crystal, symmetry, case, functional, remark, result, measured
rhombohedral InGaZnO4 (IGZO), "R3m, no. 160", "(11-20) surface, 5.0 Å film", PBE, -, calculated energy band gap 1.14 eV, bulk InGaZnO4 (phase not stated): band gap = 3.4 eV
Ge4TeSe3, -, sheet, PET-OMAD-S (machine-learned potential), -, alloy formation energy referenced to the corresponding GeTe and GeSe sheets 2.645 meV per atom, -
chalcopyrite copper gallium telluride(110) surface, "I-42d, no. 122", 4.2 Å film, PBEsol, -, surface energy per unit area 0.35 J/m^2, -
trigonal AlGa2AsSb2, "P3m1, no. 156", "neutral vacancy on the aluminum sublattice (V(Al)), 24-atom cell, from the pure elements", PET-OMat-S (machine-learned potential), -, E_form 2.30 eV, -
MgO (magnesia), -, "(110) surface, 10.4 Å film", PBEsol, doubtful: it includes the strain energy of another functional's geometry, surface energy per unit area 2.36 J/m^2, "MgO (Fm-3m): mean surface energy = 1.15 J/m² (surface enthalpy, heat of solution)"
rhombohedral W4Se7S, "R3m, no. 160", -, PBE+D3(BJ), -, calculated energy band gap 0.90 eV, -
monoclinic Al2B2As3Sb(010) surface, "Cm, no. 8", 3.7 Å film, PBEsol+D3(BJ), -, calculated energy band gap 1.35 eV, -
Mn2FeSn, Ama2, -, MACE-MPA-0 (machine-learned potential), -, cell volume per atom 14.2 Å³ per atom, -
hexagonal WZrC2, "P-6m2, no. 187", -, PBEsol, -, lattice parameter a 3.036 angstrom; unit-cell parameter c 5.779 angstrom; D_calc 10.77 g/cm3; avg. NN distance rNN 2.232 angstrom; minimum atomic pair distance r_min 2.190 angstrom, -
wurtzite BP, P63mc, "(11-20) surface, 9.5 Å film", r2SCAN, -, surface energy per unit area 1.73 J/m^2, -
orthorhombic Al3As2Sb(010) surface, "Imm2, no. 44", 12.5 Å film, PBE, -, calculated Eg (direct) 1.165 eV, -
orthorhombic AlIn2Sc2N5(010) surface, "Imm2, no. 44", 6.8 Å film, SevenNet-0 (machine-learned potential), -, surface energy per unit area 0.75 J/m^2, -